First-principles data

ordered In0.6Al0.4Sb (R3m), (11-20) facet, 4.5 Å film
functional: DFT (PBEsol)
calculated energy band gap: 1.18 eV

Ga4P3Bi (P-43m)
functional: GW (G₀W₀@r²SCAN)
calculated energy band gap: 0.66 eV

Fe3Ni (Immm), (100) facet, 8.6 Å film
functional: DFT (r2SCAN)
calculated energy band gap: 0.00 eV

CdS (R3m), (11-20) surface, 8.2 Å film
functional: HSE12s
calculated energy band gap: 2.86 eV
measured: bulk CdS (P63mc): band gap = 2.4 eV (bulk)